DFT-PBE gives Cu2SiO3 (Cmc21) a B$_{0}$ of 55 GPa.
DFT-PBEsol predicts that Hf3Si3N8 (R3) has a B$_{0}$ of 160 GPa.
PET-MAD-S 1.6 (machine-learned potential) predicts that CaPb2PSb (P3m1) has a B$_{0}$ of 28 GPa.
DFT-PBEsol predicts that tetragonal barium titanate (No. 99) (lattice parameters set to PbTiO$_{3}$ values) has a B$_{0}$ of 128 GPa. Experimentally, unstrained BaTiO3 (tetragonal, P4mm) has a bulk modulus of 177 GPa (293 K, polycrystal average from single-crystal data).
PET-OMat-S (machine-learned potential) gives FeCr$_{3}$C$_{4}$ (No. 47) a B$_{0}$ of 283 GPa.
WC gives titanium nitride (lattice parameters set to InN values) a B$_{0}$ of 49 GPa. Experiment gives unstrained TiN (cubic, Fm-3m) a bulk modulus of 325 GPa.
SevenNet-l3i5+D3(BJ) (machine-learned potential) gives Ge$_{5}$HfN$_{8}$ (No. 166) a B$_{0}$ of 206 GPa.
MACE-MPA-0 (machine-learned potential) predicts that CuSnO3 (C2/m) has a B$_{0}$ of 86 GPa.
PET-OMat-S (machine-learned potential) gives ordered Si$_{0.5}$Ge$_{0.5}$ (No. 44) a B$_{0}$ of 72 GPa.
PET-OMat-S (machine-learned potential) predicts that CoAuIn$_{2}$ (No. 65) has a B$_{0}$ of 86 GPa.
SevenNet-0 (machine-learned potential) predicts that HfTa$_{3}$O$_{8}$ (No. 123) has a B$_{0}$ of 251 GPa.
DFT (LDA) gives Ga$_{2}$AlP$_{2}$Sb (No. 156) (lattice parameters set to Ga$_{2}$AlAs$_{2}$Sb values) a B$_{0}$ of 52 GPa.
PET-OMat-S (machine-learned potential) predicts that ZrRuNiSi2 (I-4m2) has a B$_{0}$ of 174 GPa.
MACE-MPA-0 (machine-learned potential) predicts that hexagonal-diamond Ge (P63/mmc) has a B$_{0}$ of 77 GPa. When Ge (phase not stated) is measured, the bulk modulus is 76.8 GPa (single crystal, 73 K, from single-crystal stiffnesses).
DFT-PBEsol gives PZT 50/50 (No. 8) a B$_{0}$ of 117 GPa. In experiments on PbZr0.5Ti0.5O3 (alloy), the bulk modulus is 76 GPa (ceramic, sample possibly porous).
DFT (LDA) predicts that In$_{3}$PAs$_{2}$ (No. 119) has a B$_{0}$ of 63 GPa.
PET-OMat-S (machine-learned potential) gives ordered MnSe$_{0.5}$Te$_{0.5}$ (No. 115) (remark: not the ground state) a B$_{0}$ of 33 GPa.
DFT-PBEsol predicts that SnSi3C4 (Pmm2) has a B$_{0}$ of 197 GPa.
MACE-MPA-0 (machine-learned potential) gives TiSiC$_{2}$ (No. 156) a B$_{0}$ of 171 GPa.
RPBE predicts that CsCl-type ScPt has a B$_{0}$ of 128 GPa.
PET-OMat-S (machine-learned potential) gives TaZrCN (No. 156) a B$_{0}$ of 238 GPa.
PET-OMAD-S (machine-learned potential) gives HfZrNbN$_{3}$ (No. 156) a B$_{0}$ of 259 GPa.
PET-MAD-S 1.6 (machine-learned potential) gives Pd2CuBi (P-6m2) a B$_{0}$ of 108 GPa.
DFT-PBE predicts that cubic diamond (carbon) has a B$_{0}$ of 434 GPa. Measurements on it find a bulk modulus of 443 GPa (diamond, polycrystal, CVD diamond).
MACE-MPA-0 (machine-learned potential) gives Ca4SnAs (I4mm) a B$_{0}$ of 36 GPa.
MACE-MPA-0 (machine-learned potential) gives MgCuZn$_{2}$O$_{4}$ (No. 6) a B$_{0}$ of 122 GPa.
SevenNet-l3i5 (machine-learned potential) gives FePtNi$_{2}$ (No. 47) a B$_{0}$ of 196 GPa.
PET-OMat-S (machine-learned potential) predicts that Mn$_{2}$CoNi (No. 47) (remark: not the ground state) has a B$_{0}$ of 175 GPa.
EAM (force field) predicts that CoAl7 (Cmmm) has a B$_{0}$ of 86 GPa.
MACE-MPA-0 (machine-learned potential) gives ScIn$_{2}$AlN$_{4}$ (No. 12) a B$_{0}$ of 187 GPa.
SevenNet-0 (machine-learned potential) predicts that NiAg (No. 123) has a B$_{0}$ of 129 GPa.
MACE-MPA-0 (machine-learned potential) predicts that ordered NiGe$_{0.125}$Si$_{0.875}$ (No. 146) has a B$_{0}$ of 182 GPa.